First-principles data

HSE06 hybrid DFT run on cubic BaSrHfSnO6 (space group No. 216) finished: net moment = 0.0 μB per atom